Calculated properties

## MgPd$_7$As$_2$Te$_2$ (space group I4/mmm, tetragonal)
r2SCAN meta-GGA results
EFG tensor eigenvalue V$_{zz}$ for Mg: 0.02 ×10²¹ V/m²
EFG tensor eigenvalue V$_{zz}$ for As: -7.56 ×10²¹ V/m²
electric field gradient asymmetry η at the arsenic nucleus: 0.00
magnitude of the As quadrupole coupling constant: 56.9 MHz
As NQR frequency ν$_{NQR}$ (highest line): 28.4 MHz
EFG tensor eigenvalue V$_{zz}$ for Te: -14.6 ×10²¹ V/m²